Q: What does rev-vdW-DF2 give for the band of the bend of NH bonded to two Si (the lower in wavenumber of 2 such; one mode per cell) at the reacting site after the step N-H* + SiMe2(NMe2)2 → N-SiMe(NMe2)2* + CH4 on β-Si3N4(0001) covered with NH2 (6.0 nm⁻²) and NH (6.0 nm⁻²) (lateral cell size 1.5 nm²) (remark: not checked against measurements; the product may have lower forms)?
A: The surface-normal component of the infrared intensity per cell is 1.0 km/mol.